Within r2SCAN, BiCY3 (P4/mbm, #127) is found to have a resistivity × MFP, worst axis of 20.6 ×10⁻¹⁶ Ω m².